PET-MAD-S 1.6 (machine-learned potential) predicts that WTeMo2O12 (space group Imm2) (remark: doubtful: the cell and its end members may not have kept one structure) has a ΔE_mix vs. Imma WMoO6 and Imma TeMoO6 of 2.563 meV atom⁻¹.